crystal	symmetry	case	experiment	functional	remark	result
Mn(NH2)2	I-42d, no. 122	-	-	r2SCAN+rVV10	-	maximum magnetic moment on an individual atom 3.96 Bohr magnetons; magnetization 0.00 T; E(lowest non-FM order) − E(FM) -119 meV per magnetic atom
KTiTe2	P-3m1	-	-	DFT-r2SCAN	-	formation energy -1.0 eV atom⁻¹
SrC2	C2/m, no. 12	-	SrC2 (tetragonal, I4/mmm): density 3.2 g/cm³	DFT-PBEsol	-	mass density 3.72 g/cc; signed distance to the hull of all other phases (positive above) 130 meV per atom
Cr2Cu5Ga3	R3m, no. 160	-	-	DFT-r2SCAN	-	atomic volume 13 Å3/atom
Ti2VTeSe4	P-1	-	-	r2SCAN+rVV10	-	formation energy -1.2 eV atom⁻¹
Dy2PdGeO6	P-1, no. 2	-	-	DFT-r2SCAN	-	mass density 7.50 g/cc; signed distance to the hull of all other phases (positive above) 42 meV per atom
MgMnCo3Ge(10-12)	P6_3mc, no. 186	-	-	r2SCAN+rVV10	-	specific surface energy 2.0 J/m^2
VFeAl	Imma, no. 74	-	-	DFT-r2SCAN	-	shear modulus 98 GPa; modulus of elasticity 229 GPa
TiTc3O12	R3, no. 146	-	-	DFT-r2SCAN	-	total magnetic moment per atom 0.0 Bohr magnetons per atom
GaZrO3	P2_1/c, no. 14	no spin	-	DFT-r2SCAN	-	atomic volume 13 Å3/atom
FeIr	R-3m, no. 166	-	-	DFT-r2SCAN	-	mass density 15.48 g/cc; signed distance to the hull of all other phases (positive above) 80 meV per atom; cohesive energy 6.02 eV atom⁻¹; total DOS at the Fermi energy 0.72 per eV per atom
HfSiF8	Pca2_1, no. 29	-	-	r2SCAN+rVV10	-	total magnetic moment per atom 0.0 Bohr magnetons per atom
Ba2Ti2Te5	P-1, no. 2	-	-	DFT-r2SCAN	-	total magnetic moment per atom 0.0 Bohr magnetons per atom
NbSeO4	Pnma, no. 62	-	-	r2SCAN+rVV10	-	total magnetic moment per atom 0.0 Bohr magnetons per atom
AlV2O5	C2/c, no. 15	-	-	r2SCAN+U	-	atomic volume 11 Å3/atom
Ti3W	P21/m	-	-	PBEsol+DMFT at 600 K with a fixed double counting, paramagnetic	-	DMFT bandgap E_g in the PM phase 0.0 eV; DMFT mass renormalization 1.17; γ per formula unit (DMFT) 17.5 mJ/(mol K²); largest single-axis instantaneous local moment from dynamical mean-field theory 1.66 Bohr magnetons; max. long-lived local moment m_z (DMFT, PM phase) 0.20 Bohr magnetons
Ti3Ag2Ge3	Cmcm, no. 63	-	-	DFT-r2SCAN	-	mass density 7.08 g/cc; signed distance to the hull of all other phases (positive above) 255 meV per atom; cohesive energy 4.17 eV atom⁻¹; total DOS at the Fermi energy 0.53 per eV per atom
V2NiCu	P2/m	-	-	DFT-r2SCAN	-	maximum magnetic moment on an individual atom 1.24 Bohr magnetons; magnetization 0.01 T; abs(P(E_F)) 1 %
Co8TeO10	I-4m2, no. 119	-	-	r2SCAN+U+rVV10	-	shear modulus 19 GPa; modulus of elasticity 53 GPa
MgNb2Si	P42/n	-	-	DFT-r2SCAN	-	theoretical E_gap 0.0 eV
IrV2O5	Pm	-	-	r2SCAN+U	the magnetic order is undecided	total magnetic moment per atom 0.1 Bohr magnetons per atom
Li3Be2(PO4)F4(001)	P-4, no. 81	-	-	DFT-r2SCAN	-	specific surface energy 0.3 J/m^2
FeTaO4	I4_1md, no. 109	-	-	r2SCAN+U	-	atomic volume 11 Å3/atom
HfNbMn3Zn	P63mc	-	-	DFT-r2SCAN	-	atomic volume 16 Å3/atom
Pt3Se2	P-1, no. 2	-	-	r2SCAN+rVV10	-	atomic volume 18 Å3/atom
AcSbS3	P212121	-	-	r2SCAN+rVV10	-	atomic volume 25 Å3/atom
CuCo2FeO5	P2_1/m, no. 11	-	-	r2SCAN+U	-	formation energy -1.2 eV atom⁻¹
tetragonal tungsten bronze K2TbNb5O15	-	-	-	derived from DFT (r2SCAN)	4f levels left out	energy gap E_g of the r²SCAN calculation used as input to G₀W₀ 2.43 eV
Co3MnSe4	Cm	-	-	r2SCAN+rVV10	-	atomic volume 22 Å3/atom
MgAl(PO4)F2	Pna2_1, no. 33	-	-	G0W0 with the Bethe-Salpeter equation (from r2SCAN)	-	theoretical G0W0+BSE optical gap 9.08 eV; G0W0-BSE energy of the first direct exciton 9.08 eV; theoretical E_b of the optical-gap exciton 1.02 eV
FeCoPt2	P4/mmm, no. 123	-	-	r2SCAN with spin-orbit coupling, self-consistent	-	magnetic anisotropy constant K (r²SCAN, self-consistent) 7.71 MJ/m³; MAE per magnetic atom (r2SCAN, self-consistent) 1.312 meV
Ge3O5	P2_1/c, no. 14	-	-	DFT-r2SCAN	-	atomic volume 11 Å3/atom